Computed values

(001) Sr$_{2}$Pd surface (space group Pnma, #62), 14.5-Å-thick slab
functional: GGA-PBEsol
density of states within about 0.4 eV of the Fermi level: 0.566 states/eV per atom

BaSr$_{2}$ReO$_{6}$ (space group I4/m, #87)
functional: GGA-PBEsol
density of states within about 0.4 eV of the Fermi level: 0.410 states/eV per atom
spin polarisation near the Fermi level: 32.54 %
largest spin moment on one atom: 0.354 μB

Sn4Si4CGe7 (space group Pm)
functional: r2SCAN meta-GGA
density of states within about 0.4 eV of the Fermi level: 0.052 states/eV per atom

RhPtSi (space group F$\bar{4}$3m, #216), neutral Pt-on-Rh antisite defect ($\mathrm{Pt_{Rh}}$), 48-atom supercell
functional: WC
density of states within about 0.4 eV of the Fermi level: 0.314 states/eV per atom